[r2SCAN] Co2Pd (P-6m2): net magnetization = 1.40 Bohr magnetons per atom
[PBEsol] TaCrAlC (P-3m1), at 5 GPa: mean atomic volume = 12.3 Å³/atom
[LAK] RbMnBi (P4/nmm): net magnetization = 0.00 Bohr magnetons per atom
[PBE+U] EuRh6Pb6 (Cmcm): mean atomic volume = 20.6 Å³/atom
[PBE] Mo2CoS4 (C2/m), +2% (010) biaxial strain: longest Co bond length in the first coordination shell = 2.355 Å, strain perpendicular to the (010) plane = -1.159 %
[r2SCAN] Ga5AlSb6 (P3m1): computed Eg = 0.48 eV
[PBE+SOC] Mn3Ir (P63/mmc): near-Fermi-level density of states (DOS, window half-width ≈ 0.2 eV) = 1.095 states/eV per atom
[PET-OMat-S (machine-learned potential)] Cr3Te (Fm-3m) (remark: without LO-TO splitting): highest Γ-point phonon frequency = 249 cm^-1
[LDA] LaB6 (Pm-3m), at 2 GPa: lowest zone-center optical phonon frequency (negative if imaginary) = 194.2 cm^-1
[PBE] ZrSeTe, two-dimensional structure (remark: doubtful): electron affinity χ = 5.26 eV
[PBE] RuCoAl2 (P4/mmm) (remark: doubtful: it includes the strain energy of another functional's geometry): formation energy = -0.59 eV atom⁻¹
[PBE] Heusler VFe2Al, -2% (110) biaxial strain: lowest zone-center optical phonon frequency (negative if imaginary) = 239.4 cm^-1
[MACE-MPA-0 (machine-learned potential)] Ba2RuMnBi4 (I-4m2), +1% (001) biaxial strain: mean atomic volume = 32.0 Å³/atom
[PET-MAD-S 1.6 (machine-learned potential)] Li2CdGe (Fm-3m) (remark: without LO-TO splitting): highest Γ-point phonon frequency = 335 cm^-1
[rev-vdW-DF2] GaB5N3Sb3 (P3m1), at 4.5 GPa: mean atomic volume = 11.9 Å³/atom
[PET-MAD-S 1.6 (machine-learned potential)] CuBi (P6_3/mmc), [1-100] axis strained uniaxially by +1.2%: mean atomic volume = 21.3 Å³/atom